DFT results

formula & space group & system & theory & remark & result \\
\hline
MnP$_2$SnS$_6$ & - & two-dimensional (2D) nanosheet & LDA & - & direction-averaged hole mass m$_h$ (harmonic mean) 0.804 m₀; maximum atom-resolved spin moment 4.044 μB \\
W2MoS4Se2 & Cm & - & LDA & - & direction-averaged hole mass m$_h$ (harmonic mean) 0.690 m₀ \\
CdHgZn2S4 & Cm & - & GGA-PBE & - & direction-averaged hole mass m$_h$ (harmonic mean) 0.361 m₀ \\
Mg$_2$GeSiN$_4$ & Pc & - & rVV10 & - & direction-averaged hole mass m$_h$ (harmonic mean) 1.562 m₀ \\
orthorhombic GeS & Pnma & two-dimensional (2D) nanosheet, layer number N = 1 & LDA & doubtful & direction-averaged hole mass m$_h$ (harmonic mean) 0.378 m₀ \\
Mg6SiSnGe & Imm2 & - & LAK & - & direction-averaged hole mass m$_h$ (harmonic mean) 0.214 m₀ \\
α-cristobalite GeO2 & P41212 & - & GGA-PBEsol & - & direction-averaged hole mass m$_h$ (harmonic mean) 2.696 m₀ \\
LaYSc$_2$O$_6$ & I$\bar{4}$2m & - & GGA-PBEsol & doubtful & direction-averaged hole mass m$_h$ (harmonic mean) 0.996 m₀ \\